Calculated properties

HSE06 predicts that Lu incorporated on the Ba sublattice in Ba3W2O9 (barium tungsten oxide) in R-3c (1/6 substitution) has an a of 10.12 Å, a c-axis lattice parameter of 14.34 Å and a ΔV_atom/V_atom of 0.223 %.
r2SCAN predicts that Ta incorporated on the Zr sublattice in cubic magnesium fluorozirconate (1/4 substitution) has an a of 7.963 Å, an average bond length at the dopant site (6 nearest neighbors) of 1.985 Å and a ΔV_atom/V_atom of -0.627 %.